Calculated properties

DFT (r2SCAN) predicts that an unsupported 2.32-nm-thick nanosheet with (110) faces, made of Al1 Ru1 [Pm3̄m, no. 221] (11 atomic layers) (remark: not checked against measurements; magnetic here, unlike the bulk, perhaps spuriously) has an excess energy over the bulk crystal (0 K) of 0.175 eV/atom and an excess energy per nominal surface area (0 K) of 2.45 J/m².
PBEsol on rescaled r²SCAN geometries predicts that a free-standing [100] nanowire (d = 1.46 nm) of Al1 Rh1 [Pm3̄m, no. 221] (38 atoms per repeat, as Al19Rh19) (remark: not checked against measurements) has an excess energy over the bulk crystal (0 K) of 0.558 eV/atom and an excess energy per nominal surface area (0 K) of 2.49 J/m².
DFT (r2SCAN) predicts that an unsupported 0.67-nm-thick nanosheet with (111) faces, made of Ta [Im3̄m, no. 229] (7 atomic layers) (remark: not checked against measurements; magnetic here, unlike the bulk, perhaps spuriously) has an excess energy over the bulk crystal (0 K) of 1.003 eV/atom and an excess energy per nominal surface area (0 K) of 2.97 J/m².
PBEsol on rescaled r²SCAN geometries gives an unsupported 3.94-nm-thick nanosheet with (100) faces, made of Mo [Im3̄m, no. 229] (25 atomic layers) (remark: not checked against measurements) an excess energy over the bulk crystal (0 K) of 0.175 eV/atom and an excess energy per nominal surface area (0 K) of 3.58 J/m².
RPBE on rescaled r²SCAN geometries predicts that an unsupported 0.69-nm-thick nanosheet with (111) faces, made of Al1 Ti1 [P4/mmm, no. 123] (indices of the four-atom cell, 3 atomic layers) (remark: not checked against measurements) has an excess energy over the bulk crystal (0 K) of 0.458 eV/atom and an excess energy per nominal surface area (0 K) of 1.55 J/m².
DFT (r2SCAN) predicts that an unsupported 5.06-nm-thick nanosheet with (110) faces, made of Cu [Fm3̄m, no. 225] (40 atomic layers) (remark: not checked against measurements) has an excess energy over the bulk crystal (0 K) of 0.051 eV/atom and an excess energy per nominal surface area (0 K) of 1.80 J/m².
DFT (r2SCAN) gives a free-standing [111] nanowire (d = 0.47 nm) of Au [Fm3̄m, no. 225] (7 atoms per repeat) (remark: not checked against measurements) an excess energy over the bulk crystal (0 K) of 1.267 eV/atom and an excess energy per nominal surface area (0 K) of 1.35 J/m².
PBEsol on rescaled r²SCAN geometries gives an unsupported 1.23-nm-thick nanosheet with (100) faces, made of Ag [Fm3̄m, no. 225] (6 atomic layers) (remark: not checked against measurements) an excess energy over the bulk crystal (0 K) of 0.188 eV/atom and an excess energy per nominal surface area (0 K) of 1.10 J/m².
RPBE on rescaled r²SCAN geometries predicts that a free-standing 0.46 nm diameter [110] nanowire of Al [Fm-3m] (3 atoms per repeat) (remark: not checked against measurements) has an excess energy over the bulk crystal (0 K) of 0.993 eV/atom and an excess energy per nominal surface area (0 K) of 1.12 J/m².
RPBE on rescaled r²SCAN geometries gives an unsupported 1.1-nm-thick nanosheet with (111) faces, made of Rh [Fm3̄m, no. 225] (5 atomic layers) (remark: not checked against measurements) an excess energy over the bulk crystal (0 K) of 0.287 eV/atom and an excess energy per nominal surface area (0 K) of 1.79 J/m².
DFT (r2SCAN) gives a free-standing 0.59 nm thick (001) film of NbAs [I41md] (4 atomic layers, unlike faces with the top one Nb-terminated) (remark: not checked against measurements; magnetic here, unlike the bulk, perhaps spuriously) an excess energy over the bulk crystal (0 K) of 0.743 eV/atom and an excess energy per nominal surface area (0 K) of 1.98 J/m².
PBEsol on rescaled r²SCAN geometries predicts that a free-standing [21̄1̄0] nanowire (d = 0.44 nm) of Os [P6₃/mmc, no. 194] (3 atoms per repeat) (remark: not checked against measurements) has an excess energy over the bulk crystal (0 K) of 3.375 eV/atom and an excess energy per nominal surface area (0 K) of 4.29 J/m².
PBEsol on rescaled r²SCAN geometries gives a free-standing [010] nanowire (d = 0.43 nm) of Ni1 Si1 [Pnma, no. 62] (4 atoms per repeat, as Ni2Si2) (remark: not checked against measurements) an excess energy over the bulk crystal (0 K) of 1.663 eV/atom and an excess energy per nominal surface area (0 K) of 2.40 J/m².
PBEsol on rescaled r²SCAN geometries predicts that a free-standing [111] nanowire (d = 1.65 nm) of W [Im3̄m, no. 229] (37 atoms per repeat) (remark: not checked against measurements) has an excess energy over the bulk crystal (0 K) of 0.897 eV/atom and an excess energy per nominal surface area (0 K) of 3.76 J/m².
r²SCAN on rescaled PBEsol geometries predicts that a free-standing [101̄0] nanowire (d = 0.43 nm) of Co [P6₃/mmc, no. 194] (6 atoms per repeat) (remark: not checked against measurements) has an excess energy over the bulk crystal (0 K) of 1.695 eV/atom and an excess energy per nominal surface area (0 K) of 2.78 J/m².
r²SCAN on rescaled PBEsol geometries gives a free-standing [110] nanowire (d = 0.64 nm) of Pt [Fm3̄m, no. 225] (6 atoms per repeat) (remark: not checked against measurements) an excess energy over the bulk crystal (0 K) of 1.226 eV/atom and an excess energy per nominal surface area (0 K) of 2.08 J/m².
RPBE on rescaled r²SCAN geometries predicts that a free-standing 0.24 nm thick (111) film of Al3Sc [Pm-3m] (1 atomic layer) (remark: not checked against measurements) has an excess energy over the bulk crystal (0 K) of 0.979 eV/atom and an excess energy per nominal surface area (0 K) of 1.06 J/m².
RPBE on rescaled r²SCAN geometries gives a free-standing [001] nanowire (d = 1.03 nm) of Si2 W1 [I4/mmm, no. 139] (48 atoms per repeat, as W16Si32) (remark: not checked against measurements) an excess energy over the bulk crystal (0 K) of 0.722 eV/atom and an excess energy per nominal surface area (0 K) of 2.17 J/m².
RPBE on rescaled r²SCAN geometries gives a free-standing [100] nanowire (d = 1.23 nm) of Ir [Fm3̄m, no. 225] (32 atoms per repeat) (remark: not checked against measurements) an excess energy over the bulk crystal (0 K) of 0.842 eV/atom and an excess energy per nominal surface area (0 K) of 2.85 J/m².
DFT (r2SCAN) predicts that a free-standing [001] nanowire (d = 0.96 nm) of Al2 Cu1 [I4/mcm, no. 140] (24 atoms per repeat, as Al16Cu8) (remark: not checked against measurements; partly reconstructed from the ideal cut) has an excess energy over the bulk crystal (0 K) of 0.516 eV/atom and an excess energy per nominal surface area (0 K) of 1.38 J/m².
PBEsol on rescaled r²SCAN geometries predicts that a free-standing 1.29 nm thick (100) film of NiAl [Pm-3m] (9 atomic layers, both faces Al-terminated) (remark: not checked against measurements) has an excess energy over the bulk crystal (0 K, surplus atoms referred to Al metal) of 0.171 eV/atom and an excess energy per nominal surface area (0 K, surplus atoms referred to Al metal) of 1.51 J/m².
PBEsol on rescaled r²SCAN geometries gives a free-standing 1.17 nm thick (001) film of MoSi2 [I4/mmm] (9 atomic layers, both faces Si-terminated and cut 1.29 Å above the next Mo layer) (remark: not checked against measurements) an excess energy over the bulk crystal (0 K) of 0.373 eV/atom and an excess energy per nominal surface area (0 K) of 2.63 J/m².
PBEsol on rescaled r²SCAN geometries predicts that an unsupported 1.12-nm-thick nanosheet with (100) faces, made of Pt1 Si1 [Pnma, no. 62] (16 atomic layers, both faces Si-terminated and cut 0.96 Å above the next Pt layer) (remark: not checked against measurements) has an excess energy over the bulk crystal (0 K) of 0.289 eV/atom and an excess energy per nominal surface area (0 K) of 1.74 J/m².
RPBE on rescaled r²SCAN geometries predicts that an unsupported 0.66-nm-thick nanosheet with (100) faces, made of Co1 Si1 [P2₁3, no. 198] (12 atomic layers, both faces Co/Si-terminated and cut 1.32 Å above the next Co/Si layer) (remark: not checked against measurements) has an excess energy over the bulk crystal (0 K) of 0.473 eV/atom and an excess energy per nominal surface area (0 K) of 2.29 J/m².